First-principles data

With HSE06 on r2SCAN geometries, we obtain for substitutional Mo on the Si site at the C core of the basal 30° Shockley partial dislocation in silicon carbide (SiC) (P6<sub>3</sub>mc, #186) (4H polytype, Burgers vector 1/3⟨1-100⟩, line along ⟨11-20⟩, glide plane (0001), core structure: glide set, with its core atoms paired along the line, one defect per 12.3 Å of line) (remark: the same calculation in r2SCAN missed its lab check in Si) a defect–dislocation binding energy for q = 0, positive for attraction of 0.90 eV and a defect–dislocation binding energy for q = +1, positive for attraction of 0.83 eV.